crystal, space group, system, theory, remark, result
Ga3In2AsSb4(100) surface, Imm2, 4.4 Å film, GGA-PBEsol, -, ionization potential 4.7 eV
AsOF, P21/c, "Mg substitutional on As, 1 in 8", DD-r²SCANH, doubtful, theoretical widest gap near the Fermi level 4.303 eV
ZnZr5Sb3, P63/mcm, "neutral antisite Zr on the Zn sublattice, 36-atom cell, from the pure elements", MACE-MPA-0 (machine-learned potential), -, formation energy 2.4 eV
CsAlTe2, I4/mcm, "(100) surface, 13.5 Å film", r²SCAN, -, electron affinity 2.8 eV
FeGa, R-3m, "Li substituting for Fe (site 1 of 3), 1 in 13", r²SCAN, -, density of states within about 0.4 eV of the Fermi level 0.448 states/eV per atom; spin polarisation near the Fermi level -54.67 %; net spin moment of the cell 27.93 μB; largest spin moment on one atom 2.659 μB
ZrRuPdGa, I-4m2, "neutral Zr vacancy, 32-atom cell", r²SCAN+rVV10, -, density of states within about 0.4 eV of the Fermi level 0.397 states/eV per atom
Hf10VSnSb4, C2, "P substituting for Sb, 1 in 8", HSE, -, substitution energy -0.6 eV
Ti4N5, I4/m, "W substitutional on Ti, 1 in 16", HSE03, -, density of states within about 0.4 eV of the Fermi level 0.214 states/eV per atom
NiNbZrP(010) surface, P21/m, 7.1 Å film, HSE, -, density of states within about 0.2 eV of the Fermi level 0.658 states/eV per atom
FeMnGe, Pmmn, -, BEEF-vdW, -, density of states within about 0.4 eV of the Fermi level 0.590 states/eV per atom; spin polarisation near the Fermi level -41.38 %; largest spin moment on one atom 2.961 μB
AgSc6Te2, P-62m, "neutral antisite Ag on the Sc sublattice (4-fold site), 27-atom cell", OFR2, -, density of states within about 0.4 eV of the Fermi level 1.004 states/eV per atom
Ag3Pt2ScHf2, Amm2, -, MACE-MPA-0 (machine-learned potential), -, transverse speed of sound in a polycrystal 1.774 km/s; elastic Debye temperature 220.8 K
Al2Ga2InP5(100) surface, I-4m2, 7.8 Å film, r²SCAN+D3(BJ), doubtful: it includes the strain energy of another functional's geometry, surface energy 1.0 J/m²
Rh5Al, -, "(101) film, about 11 Å thick ({331} on the underlying cubic axes), with Ir for the outermost Rh", mBEEF, -, theoretical band gap 0.0 eV
In3PAsSb, Pm, -, GGA-PBEsol, -, theoretical gap between filled and empty levels 0.000 eV
BiCu2Pd9, P4/mmm, -, GGA-PBEsol, -, density of states within about 0.4 eV of the Fermi level 0.846 states/eV per atom
Sr4Hf3TiO12, P-1, "As substituting for O (site 5 of 6), 1 in 24", HSE, -, theoretical gap between filled and empty levels 1.774 eV; net spin moment of the cell 1 μB; largest spin moment on one atom 0.443 μB
TiSn2TaSe6S2, Pm, -, rev-vdW-DF2, -, formation energy -0.7 eV per atom
AlScN2, Cm, "neutral N vacancy (site 1 of 6), 36-atom cell", r²SCAN, -, theoretical widest gap near the Fermi level 0.460 eV; theoretical gap between filled and empty levels 0.000 eV
CuC4NH3I, P-1, "2D form, 1 layer", mBEEF, -, electron affinity 3.7 eV
Ni13V2, P-1, -, GGA-PBEsol, without LO-TO splitting, highest zone-center phonon frequency 298 cm⁻¹
TlRuTeO6, P312, -, GGA-PBEsol, -, bulk modulus 43 GPa
VNb4C2N3, Amm2, "neutral Nb vacancy (site 2 of 4), 50-atom cell, from the pure elements", HSE, doubtful: it includes the strain energy of another functional's geometry, formation energy 3.4 eV
Co7Ge3, C2/m, -, GGA-PBEsol, -, lowest optical phonon at the zone centre (negative if imaginary) 89.67 cm⁻¹